Calculations on the (0001) surface plane of AgBaZn (P-6m2) (top layer half a plane of Ba, then AgZn) with r²SCAN yield a surface energy of 0.70 J/m2.

Calculations on the (010) surface plane of CsKMo3O10 (P-1) (top layer K, then O) with r²SCAN yield a surface energy of 0.27 J/m2.

Calculations on the (110) surface of Ni3Ga (Pm-3m) (ending in half a plane of NiGa over 2 Ni) with r²SCAN yield a surface energy of 2.22 J/m2.

Calculations on the (112) surface plane of AgAs2Sm (P4/nmm) (top layer As, then Sm) with r²SCAN yield a surface energy of 0.86 J/m2.

Calculations on the (113) surface plane of AsSbSe3 (P2_1/m) (top layer Se, then SbAsSe, Se and Se) with r2SCAN+rVV10 yield a surface energy of 0.19 J/m2.

Calculations on the (10-10) surface plane of Ba3O9WY2 (P-3m1) (top layer half a plane of O, then BaY) with r²SCAN yield a surface energy of 1.27 J/m2.

With r²SCAN, we obtain for the (31-1) surface plane of Pb2(SO4)F2 (lead fluoride sulfate) (C2/c) (top layer PbO3F, then S) a surface energy of 0.33 J/m2.

With r²SCAN, we obtain for the (010) surface plane of Cu2ZnSnS4 (CZTS) (Pmn2_1) (top layer 2 S, then 2 Cu) a surface energy of 0.25 J/m2.

Calculations on the (10-1) surface plane of double perovskite NiO6Sr2U (top layer half a plane of O, then half a plane of O and O) with r2SCAN+U yield a surface energy of 1.06 J/m2.

With r²SCAN, we obtain for the (001) surface plane of cryolite-type sodium hexafluorogallate (top layer Na, then F) a surface energy of 0.58 J/m2.

With r²SCAN, we obtain for the (100) surface plane of Ba2IrO5 (Pnma) (top layer Ba (out of BaIr), then 2 O, O, Ir (out of BaIr) and BaO) a surface energy of 0.68 J/m2.

Calculations on the (10-2) surface of BiSbTe3 (P21/m) (ending in Te over BiTe, Sb and Te) with r2SCAN+rVV10 yield a surface energy of 0.34 J/m2.

Calculations on the (100) surface of rock-salt SrS (Fm-3m) (ending in SrS over SrS) with r2SCAN+rVV10 yield a surface energy of 0.57 J/m2.

With r²SCAN, we obtain for the (111) surface plane of Lu2Si2O7 (lutetium pyrosilicate) (C2/m) (top layer O, then LuO) a surface energy of 1.40 J/m2.

Calculations on the (021) surface plane of IrZr (Cmcm) (top layer IrZr, then Zr) with r²SCAN yield a surface energy of 2.34 J/m2.

With r²SCAN, we obtain for the (001) surface plane of Au2V (Immm) (top layer Au, then V) a surface energy of 1.59 J/m2.

Calculations on the (10-14) surface plane of Al2Pt3Zr (P6_3/mmc) (top layer Al, then Pt) with r²SCAN yield a surface energy of 1.83 J/m2.

Calculations on the (11-4) surface plane of In2MgSc3 (C2/m) (top layer In2MgSc3, then In2MgSc3) with r²SCAN yield a surface energy of 1.13 J/m2.

With r²SCAN, we obtain for the (001) surface plane of K2PO3F (potassium monofluorophosphate) (Pnma) (top layer O (out of OF), then F (out of OF), K, P, 2 O, K, K, 2 O, P, K, OF, OF and K) a surface energy of 0.44 J/m2.

With r2SCAN+rVV10, we obtain for the (10-11) surface plane of Bi5La3Ti (P6_3/mcm) (top layer half a plane of LaBi, then Bi) a surface energy of 0.93 J/m2.

Calculations on the (0001) surface plane of Ca4F10Mn (R-3m) (top layer F, then Ca, F, F, Ca, F and F) with r2SCAN+U yield a surface energy of 0.48 J/m2.

Calculations on the (100) surface plane of B27-titanium monoboride (top layer Ti, then B) with r²SCAN yield a surface energy of 3.80 J/m2.

Calculations on the (20-1) surface plane of Al2Te5 (C2/m) (top layer Te, then Te and Al) with r2SCAN+rVV10 yield a surface energy of 0.14 J/m2.

Calculations on the (011) surface plane of Co3(BO3)2 (cobalt orthoborate) (Pnnm) (top layer O, then CoO) with r2SCAN+U yield a surface energy of 0.66 J/m2.